Calculated properties

* Zn4Se3Te [Pmm2], Bi substituting for Te, 1 in 4: HSE06+D3(BJ) (remark: doubtful: it includes the strain energy of another functional's geometry) substitution energy 1.94 eV
* HfCuAl5 [P4/mmm], neutral Hf vacancy, 28-atom cell: HISS density of states within about 0.4 eV of the Fermi level 0.296 states/eV per atom
* GeInZr4 [P4/mcc]: GGA-PBEsol elastic constant C33 209.9 GPa, elastic constant C44 88.60 GPa, Poisson's ratio (Hill average) 0.258
* In2IrMg4Pd [P-6m2], neutral Mg vacancy (VMg) (next to 3 In, 1 Ir, 4 Mg and 3 Pd), 32-atom supercell, referenced to the pure elements: r²SCAN formation energy 0.76 eV
* MnO6Y2Zn [C2/m], Fe replacing Mn (FeMn), 1 out of 4: GGA-PBEsol net spin moment of the cell 11 μB, largest spin moment on one atom 2.502 μB
* CHf3N6Zr4 [P1], neutral Zr vacancy (VZr) (site 1 of 4), periodic cell with 28 atoms: HSE density of states within about 0.4 eV of the Fermi level 0.212 states/eV per atom
* cubic scandia [Ia-3], Si replacing O (SiO), 1 out of 24: GGA-PBEsol substitution energy 9.01 eV
* Al2AsIn2Sb3 [P3m1], (11-20) surface plane, 8.8 Å slab: GGA-PBEsol surface energy 0.46 J/m2
* MoCo2Al [P4/mmm], (110) surface, 5.7 Å film: HSE density of states within about 0.2 eV of the Fermi level 0.562 states/eV per atom
* Ga2Ir4MgSc [P4/mmm], neutral Ir on the Ga site (IrGa) (site 1 of 2), periodic cell with 32 atoms: r²SCAN density of states within about 0.4 eV of the Fermi level 0.345 states/eV per atom
* Al3CuNb2 [P63/mmc]: GGA-PBEsol density of states within about 0.4 eV of the Fermi level 0.368 states/eV per atom
* Mg4Sn3Ge3O16 [P3m1], neutral Mg vacancy (site 2 of 4), 26-atom cell: r²SCAN net spin moment of the cell 2 μB, largest spin moment on one atom 0.376 μB
* CsRbSbTl [Imm2], (010) surface plane, 6.2 Å slab: r2SCAN+SOC computed smallest direct gap 0.399 eV
* Ge7Sn5 [Cm]: r²SCAN formation energy 0.06 eV/atom
* Sc3Si2Zn4 [P31m], In replacing Si (InSi), 1 out of 6: HSE substitution energy 0.96 eV
* LaOs4Y [F-43m], neutral La vacancy (VLa), periodic cell with 48 atoms: r²SCAN mean outward shift of the defect site's first shell of neighbours -0.114 Å, largest shift of a host atom 0.173 Å